Formula & Space group & Case & Functional & Remark & Result \\
\hline
IrSi & Pnma, #62 & one Br atom captured by the Si monovacancy, Br neighboring 6 Ir and 4 Si, vacancy creation included, reference states: Br$_2$(g) for added Br, elemental silicon for removed Si & PBEsol on rescaled r²SCAN geometries & not checked against measurements & solution energy (without zero-point energy) 3.89 eV; solution energy (with zero-point energy from r2SCAN) 3.92 eV \\
ZrB$_2$ & P6/mmm, #191 & substitutional Fe on the B site, element-rich limits at μ$_i$ = μ$_i$(pure element) or where a vacancy formation energy reaches zero, other compounds neglected & PBEsol on r²SCAN geometries & not checked against measurements; may not be converged with the cell's size & solution energy (Zr-rich, Fe from bulk Fe) 2.40 eV; solution energy (B-rich, Fe from bulk Fe) 4.02 eV \\
TaC & Fm$\bar{3}$m, #225 & Br interstitial, ground-state configuration, Br kicks out C and occupies its site, 6 C + 6 Ta neighbours, host C off lattice sites, Br supplied by HBr with H$_2$ evolved & PBEsol on rescaled r²SCAN geometries & not checked against measurements; the small cell strains the interstitial, raising its energy & solution energy (without zero-point energy) 10.88 eV; solution energy (with zero-point energy from r2SCAN) 10.90 eV \\
an extra Ti atom in fluorosilicate glass (SiOF) with 7% F & - & charge 0, mean over cells' lowest sites & DD-PBE0 on r²SCAN geometries & not checked against measurements; the glass is a bond-switching model & solution energy (against a free Ti atom) -1.88 eV \\
Ta$_4$N$_5$ & I4/m, #87 & Mn interstitial & r2SCAN & not checked against measurements & solution energy (against bulk Mn) 1.23 eV \\
Ta2AlC & P63/mmc & Bi on Ta's site & r2SCAN & not checked against measurements & solution energy (against bulk Bi and bulk Ta) 5.24 eV \\
Ta$_2$N & P$\bar{3}$1m, #162 & substitutional Ca on the Ta site & r2SCAN & not checked against measurements & solution energy (against bulk Ca and bulk Ta) 1.49 eV \\
TiTaN$_2$ & I4$_1$/amd, #141 & Ag interstitial, alloy with an ordered atomic arrangement & r2SCAN & not checked against measurements; it pushes an atom of N off its site & solution energy (against bulk Ag) 11.00 eV \\
TiB$_2$ & P6/mmm, #191 & substitutional Sn on the Ti site & PBEsol on r²SCAN geometries & not checked against measurements; may not be converged with the cell's size & solution energy (against bulk Sn and bulk Ti) 7.67 eV \\
ZrN & Fm$\bar{3}$m, #225 & substitutional Rh on the N site & optB86b-vdW on r²SCAN geometries & not checked against measurements & solution energy (against bulk Rh and N2) 5.90 eV \\
Hf & P6$_3$/mmc, #194 & substitutional Fe dopant & PBEsol on r²SCAN geometries & not checked against measurements & solution energy (against bulk Fe) 1.09 eV \\
extra Ge atom in organosilicate glass (SiCOH) with one methyl group to three Si & - & q = +1, E$_F$ = E$_g$/2 above the VBM, average of the lowest-energy sites of all cells & r²SCAN+rVV10 on r²SCAN geometries & not checked against measurements; the glass is a bond-switching model & solution energy (against bulk Ge) 3.09 eV; solution energy (against a free Ge atom) -0.97 eV \\